{"formula": "rutile TiO2", "case": "molybdenum on the titanium site, charge +1, spin 1/2, about Cs symmetry, nucleus: Ti with 6 O at 1.93 to 2.01 Å, 3.61 Å from the atom with the most spin, mean of 2 alike", "xc": "DD-PBE0 on HSE06 geometries", "remark": "hardly checked against measurements for such a metal; its structure isn't quite that of the measured centre", "isotropic ⁴⁷Ti hyperfine coupling a [MHz]": -3.66, "axial ⁴⁷Ti hyperfine coupling b (A∥ = a + 2b) [MHz]": -0.49}
{"formula": "monoclinic ZrO2", "sg": "P21/c", "case": "Ti on Zr's site next to interstitial O, charge -1, spin 1/2, about C1 symmetry, nucleus: Ti with 7 O at 1.84 to 2.61 Å, part of the defect, 3.64 Å from the atom with the most spin", "xc": "PBEsol on HSE06 geometries", "remark": "transition-metal guests' couplings missed their lab check; this charge is never the stable one", "isotropic ⁴⁷Ti hyperfine coupling a [MHz]": -0.17, "axial ⁴⁷Ti hyperfine coupling b (A∥ = a + 2b) [MHz]": -0.08}